First-principles data

Cl2 adsorbed on fluorinated bixbyite Y2O3(111) with 3.1 bridging F per nm², molecularly adsorbed at 0.52 per nm² by r²SCAN+rVV10 (remark: partly dissociated, with a bond stretched by over 18%; at best metastable, as a reacted form is lower in r2SCAN+rVV10) -> min. d(Cl–Y), adsorbate Cl to surface Y 2.73 Å, min. d(Cl–O), adsorbate Cl to surface O 1.98 Å, largest change in Cl-Cl bond length on adsorption 0.384 Å